Within LDA, chlorine incorporated on the tellurium sublattice (ClTe) (site 2 of 2) in Y6As2PTe3 (P-1) (1/9 substitution) (remark: doubtful: it includes the strain energy of another functional's geometry) is found to have a ΔE_sub of -0.3 eV. Within LDA, arsenic incorporated on the selenium sublattice (AsSe) (site 3 of 4) in CsTi5Se8 (C2/m) (1/16 substitution) (remark: doubtful: it includes the strain energy of another functional's geometry) is found to have a ΔE_sub of 1.3 eV.